Q: What does r²SCAN + Landauer transport give for C_i at the asymmetric 86° GB (8 9̄ 1 5)/(4 3̄ 1̄ 1̄5), hcp Ru (site ranked 53 of 84 from the most stable by a learned potential, 0.97 solute atoms per nm²) (remark: this method missed its lab check on pure metals' clean boundaries)?
A: The solute contribution to the specific grain boundary resistance is 0.017 fΩ m², the RA is 0.831 fΩ m², the mean probability of electron backscattering into the (8 9̄ 1 5) grain for incidence from that grain is 54.8 %, the mean probability of electron backscattering into the (4 3̄ 1̄ 1̄5) grain for incidence from that grain is 60.6 % and the Landauer conductance divided by cross-sectional area is 0.6940 ×10¹⁵ S/m².

Task: estimate the LAK + Landauer transport result for Ni at the Σ3 (112)[1-10] symmetric tilt grain boundary (coherent twin) in bcc Mo (substituting for Mo, 1.37 solute atoms per nm²) (remark: the same calculation in r2SCAN missed its lab check on pure metals' clean boundaries; may not be converged).
Answer: solute contribution to the specific grain boundary resistance 0.061 fΩ m², RA 0.738 fΩ m², average probability of electron reflection 46.0 % and Landauer conductance divided by cross-sectional area 0.6231 ×10¹⁵ S/m²

Task: estimate the LAK + Landauer transport result for O solutes at the symmetric Σ11 (113)[11̄0] tilt boundary in fcc Cu (interstitial, 3.14 solute atoms per nm²) (remark: the same calculation in r2SCAN missed its lab check on pure metals' clean boundaries; may not be converged).
Answer: solute contribution to the specific grain boundary resistance 0.297 fΩ m², RA 0.364 fΩ m², average probability of electron reflection 29.2 % and Landauer conductance divided by cross-sectional area 0.8009 ×10¹⁵ S/m²